First-principles data

[r²SCAN] a-InGaZnO (In:Ga:Zn = 1:1:2), In atom (bonded to 6 O; 3.69 Å from the defect) at interstitial H (charge +1; as a hydroxyl; nearest metals Ga at 2.4 Å, Zn at 2.6 Å, Zn at 2.8 Å, Ga at 2.8 Å and In at 3.0 Å) (remark: not checked against measurements; a learned potential made the glass; without the cell's charged background, about 0.2 eV higher per unit of positive charge; with the core hole its sign may differ): In 1s binding energy shift without final-state effects, relative to the In average in the defect-free film = -0.04 eV, change in the atom's initial-state In 1s binding energy on introducing the defect = -0.06 eV
[r²SCAN] amorphous In-Ga-Zn oxide (In:Ga:Zn = 4:2:3), In atom (neighbours O at 2.08, 2.09, 2.17, 2.24, 2.37 and 2.40 Å; nearest metal In at 3.01 Å), defect-free, quenched sample 2 (remark: not checked against measurements; a learned potential made the glass): In 1s binding energy shift without final-state effects, relative to the In average in the defect-free film = 0.23 eV
[r²SCAN] a-InGaZnO (In:Ga:Zn = 1:1:4), In atom (bonded to 6 O; 2.58 Å from the defect) at interstitial H (charge +1; as a hydroxyl; nearest metals Zn at 2.5 Å, Zn at 2.5 Å, In at 2.6 Å, Zn at 2.7 Å and In at 2.7 Å) (remark: not checked against measurements; a learned potential made the glass; includes a lasting rearrangement of the glass; without the cell's charged background, about 0.2 eV higher per unit of positive charge; with the core hole its sign may differ): In 1s binding energy shift without final-state effects, relative to the In average in the defect-free film = -0.28 eV, change in the atom's initial-state In 1s binding energy on introducing the defect = 0.10 eV
[r²SCAN] a-InGaO (In:Ga = 3:1), In atom (bonded to 5 O; 2.80 Å from the defect) at interstitial H (charge -1; as a hydroxyl; nearest metals In at 2.6 Å, Ga at 2.6 Å, In at 2.8 Å, In at 2.8 Å and In at 3.1 Å) (remark: not checked against measurements; a learned potential made the glass; it may ionize in a larger cell; metals trap two of the electrons, and in HSE06 such forms are almost never as stable as charge +1; includes a lasting rearrangement of the glass; without the cell's charged background, about 0.2 eV higher per unit of positive charge; with the core hole its sign may differ): In 1s binding energy shift without final-state effects, relative to the In average in the defect-free film = -0.02 eV, change in the atom's initial-state In 1s binding energy on introducing the defect = 0.17 eV
[r²SCAN] amorphous In-Ga-Zn oxide (In:Ga:Zn = 3:1:2), In atom (bonded to 5 O; 3.97 Å from the defect) at an O vacancy holding two H (charge 0; as two H on metals; the missing O was bonded to 2 In, 1 Ga and 1 Zn; nearest metals In at 2.1 Å, In at 2.1 Å, Ga at 2.3 Å, Zn at 2.8 Å and Ga at 3.3 Å) (remark: not checked against measurements; a learned potential made the glass; includes a lasting rearrangement of the glass; with the core hole its sign may differ): In 1s binding energy shift without final-state effects, relative to the In average in the defect-free film = -0.15 eV, change in the atom's initial-state In 1s binding energy on introducing the defect = -0.05 eV
[r²SCAN] amorphous In-Ga-Zn oxide (In:Ga:Zn = 3:1:1), In atom (neighbours O at 2.05, 2.09, 2.23, 2.23, 2.27 and 2.47 Å; nearest metal Ga at 3.23 Å), defect-free, quenched sample 4 (remark: not checked against measurements; a learned potential made the glass): In 1s binding energy shift without final-state effects, relative to the In average in the defect-free film = -0.03 eV
[r²SCAN] a-InGaZnO (In:Ga:Zn = 2:1:2), In atom (bonded to 5 O; 3.66 Å from the defect) at an O vacancy (charge 0; the missing O was bonded to 1 In, 1 Ga and 1 Zn; nearest metals Ga at 1.6 Å, Zn at 1.6 Å, In at 2.0 Å, In at 3.5 Å and Ga at 3.6 Å) (remark: not checked against measurements; a learned potential made the glass; with the core hole its sign may differ): In 1s binding energy shift without final-state effects, relative to the In average in the defect-free film = 0.21 eV, change in the atom's initial-state In 1s binding energy on introducing the defect = 0.01 eV
[r²SCAN] amorphous InGaZnO4, In atom (bonded to 5 O; to 6 O without the defect; 3.93 Å from the defect) at an O vacancy holding one H (charge -1; as H on metal; the missing O was bonded to 1 In, 1 Ga and 1 Zn; nearest metals In at 1.6 Å, Ga at 1.7 Å, Zn at 2.5 Å, Zn at 2.7 Å and Ga at 3.7 Å) (remark: not checked against measurements; a learned potential made the glass; metals trap two of the electrons, and in HSE06 such forms are almost never as stable as charge +1; without the cell's charged background, about 0.2 eV higher per unit of positive charge; with the core hole its sign may differ): In 1s binding energy shift without final-state effects, relative to the In average in the defect-free film = -0.09 eV, change in the atom's initial-state In 1s binding energy on introducing the defect = -0.52 eV